Calculated properties

With B2GP-PLYP-D3(BJ)//ωB97X-D3(BJ), we obtain for the gas-phase dissociation CH2(SiMe3)2 → (CH3)3SiCHSi(CH3)3 + H (parent molecule: bis(trimethylsilyl)methane) (remark: not checked against measurements) a bond strength (BDE, 0 K) of 4.10 eV.

With PBE0-D3(BJ)//ωB97X-D3(BJ), we obtain for the gas-phase dissociation YI2(OH) → YI2 + OH (remark: not checked against measurements) a bond strength (BDE, 0 K) of 5.47 eV.

With ωB97M-V//ωB97X-D3(BJ), we obtain for the gas-phase dissociation GaMe(tBu) → Ga(tBu) + CH3 (remark: not checked against measurements) a bond strength (BDE, 0 K) of 1.45 eV.

Calculations on the gas-phase dissociation CHBrI → CHI + Br with r2SCAN-D4//ωB97X-D3(BJ) (remark: not checked against measurements; a ground state's spin is unsure) yield a bond strength (BDE, 0 K) of 3.36 eV.

Calculations on the gas-phase dissociation AlEt2Cl → AlEtCl + C2H5 with PBE0-D3(BJ)//ωB97X-D3(BJ) (remark: not checked against measurements) yield a bond strength (BDE, 0 K) of 3.09 eV.

Calculations on the gas-phase dissociation Sn(tBu)(NMe2)3 → Sn(NMe2)3 + tBu with r2SCAN-D4//ωB97X-D3(BJ) (remark: not checked against measurements) yield a bond strength (BDE, 0 K) of 1.67 eV.

Calculations on the gas-phase dissociation GeMe3(NHtBu) → GeMe3 + NHtBu with PBE0-D3(BJ)//ωB97X-D3(BJ) (remark: not checked against measurements) yield a bond strength (BDE, 0 K) of 3.37 eV.

Calculations on the reaction YH$_{2}$(g) → YH(g) + H(g) with ωB97M-V//ωB97X-D3(BJ) (remark: not checked against measurements) yield a bond strength (BDE, 0 K) of 2.58 eV.

Calculations on the gas-phase dissociation YCl2(SMe) → YCl(SMe) + Cl with B2GP-PLYP-D3(BJ)//ωB97X-D3(BJ) (remark: not checked against measurements) yield a bond strength (BDE, 0 K) of 5.30 eV.

With B2GP-PLYP-D3(BJ)//ωB97X-D3(BJ), we obtain for the reaction CoFCl(g) → CoF(g) + Cl(g) (remark: not checked against measurements; a ground state's spin is unsure) a bond strength (BDE, 0 K) of 4.46 eV.

Calculations on the gas-phase dissociation GaMe2(OAc) → GaMe2 + OAc with ωB97M-V//ωB97X-D3(BJ) (remark: not checked against measurements) yield a bond strength (BDE, 0 K) of 5.07 eV.

Calculations on the gas-phase dissociation InMe(NH2)2 → InMe(NH2) + NH2 with B2GP-PLYP-D3(BJ)//ωB97X-D3(BJ) (remark: not checked against measurements) yield a bond strength (BDE, 0 K) of 3.11 eV.

With PBE0-D3(BJ)//ωB97X-D3(BJ), we obtain for the gas-phase dissociation Si(NMe2)3(OEt) → Si(NMe2)2(OEt) + NMe2 (remark: not checked against measurements) a bond strength (BDE, 0 K) of 4.05 eV.

Calculations on the reaction ReO$_{2}$Cl$_{2}$(g) → ReOCl$_{2}$(g) + O(g) with r2SCAN-D4//ωB97X-D3(BJ) (remark: not checked against measurements) yield a bond strength (BDE, 0 K) of 6.06 eV.

Calculations on the gas-phase dissociation SnF4(NHMe2) → SnF4 + HNMe2 with B2GP-PLYP-D3(BJ)//ωB97X-D3(BJ) (remark: not checked against measurements) yield a bond strength (BDE, 0 K) of 1.49 eV.

With ωB97M-V//ωB97X-D3(BJ), we obtain for the gas-phase dissociation TaCl3(OtBu) → TaCl2(OtBu) + Cl (remark: not checked against measurements; spin-contaminated) a bond strength (BDE, 0 K) of 4.24 eV.

With B2GP-PLYP-D3(BJ)//ωB97X-D3(BJ), we obtain for the gas-phase dissociation V(OMe)2 → V(OMe) + OCH3 (remark: not checked against measurements) a bond strength (BDE, 0 K) of 4.95 eV.

Calculations on the gas-phase dissociation SiMe2(nPr) → SiMe2 + nPr with ωB97M-V//ωB97X-D3(BJ) (remark: not checked against measurements) yield a bond strength (BDE, 0 K) of 2.40 eV.

Calculations on the gas-phase dissociation MoCpMe(CO) → MoCp(CO) + CH3 with ωB97M-V//ωB97X-D3(BJ) (remark: not checked against measurements; a ground state's spin is unsure) yield a bond strength (BDE, 0 K) of 2.47 eV.

With PBE0-D3(BJ)//ωB97X-D3(BJ), we obtain for the gas-phase dissociation allyl → CH2CHCH + H (parent molecule: allyl radical) (remark: not checked against measurements) a bond strength (BDE, 0 K) of 4.53 eV.

Calculations on the gas-phase dissociation CH2Ph → Ph + CH2 (parent molecule: benzyl radical) with r2SCAN-D4//ωB97X-D3(BJ) (remark: not checked against measurements) yield a bond strength (BDE, 0 K) of 5.06 eV.

Calculations on the gas-phase dissociation InMe2(NSi2H6) → InMe(NSi2H6) + CH3 with ωB97M-V//ωB97X-D3(BJ) (remark: not checked against measurements) yield a bond strength (BDE, 0 K) of 2.75 eV.

Calculations on the gas-phase dissociation Rh(EtCp)(C2H4)2 → Rh(C2H4)2 + EtCp with B2GP-PLYP-D3(BJ)//ωB97X-D3(BJ) (remark: not checked against measurements) yield a bond strength (BDE, 0 K) of 3.87 eV.

Calculations on the reaction ZrF$_{2}$(NH$_{2}$)(g) → ZrF(NH$_{2}$)(g) + F(g) with ωB97M-V//ωB97X-D3(BJ) (remark: not checked against measurements; a ground state's spin is unsure) yield a bond strength (BDE, 0 K) of 7.04 eV.